Task: estimate the MS0 result for Hf₃TaMn₄ [P4/mmm].
Answer: electronic density of states near the Fermi level (within about 0.4 eV) 0.699 states/eV per atom, spin polarization near E_F -30.59 % and maximum local spin moment 0.758 μB

Task: estimate the HSE03 result for a Rb_Ba center in BaAg₂BiAs [P4/nmm] (substituted fraction x = 1/8).
Answer: electronic density of states near the Fermi level (within about 0.4 eV) 0.244 states/eV per atom

Task: estimate the AM05 result for GeSi7 [R-3m] (under +0.8% of biaxial strain in the (0001) plane ({111} on the underlying cubic axes)).
Answer: electronic density of states near the Fermi level (within about 0.4 eV) 0.483 states/eV per atom

Q: What does LDA give for a neutral Ir-on-Ga antisite (site 1 of 2) in MgScIr4Ga2 [P4/mmm] (32-atom cell)?
A: The electronic density of states near the Fermi level (within about 0.4 eV) is 0.394 states/eV per atom.

Task: estimate the LDA result for a neutral C vacancy in V3SiC [Pnma] (40-atom cell).
Answer: electronic density of states near the Fermi level (within about 0.4 eV) 0.662 states/eV per atom

Q: What does HSE06 give for W substituting for Ti (site 5 of 5) in Hf2ZrTi5N8 [R3m] (20% W)?
A: The electronic density of states near the Fermi level (within about 0.4 eV) is 0.308 states/eV per atom.

Q: What does HSE06 give for a Ru_Rh center (next to 12 Rh) in TaRh₇ [Fm3̄m] (substituted fraction x = 1/28)?
A: The electronic density of states near the Fermi level (within about 0.4 eV) is 0.687 states/eV per atom.

Q: What does HSE06 give for a neutral Bᵢ center in pašavaite (Pd₃Pb₂Te₂) (28-atom supercell)?
A: The electronic density of states near the Fermi level (within about 0.4 eV) is 0.264 states/eV per atom.

Q: What does MGGAC give for Ca4La2As3O2 [I4/mmm] (remark: doubtful)?
A: The electronic density of states near the Fermi level (within about 0.4 eV) is 0.221 states/eV per atom.

Task: estimate the HSE06 result for a neutral Mg vacancy (site 3 of 4) in Mg3Y2 [P4/mmm] (40-atom cell).
Answer: electronic density of states near the Fermi level (within about 0.4 eV) 0.689 states/eV per atom

Task: estimate the PBEsol result for a neutral Va_Zn center in Y₂CuZnAs₂O₂ [P4̄m2] (32-atom supercell).
Answer: electronic density of states near the Fermi level (within about 0.4 eV) 0.292 states/eV per atom

Task: estimate the r2SCAN result for Zr₆PdSn₂ [P31m].
Answer: electronic density of states near the Fermi level (within about 0.4 eV) 0.891 states/eV per atom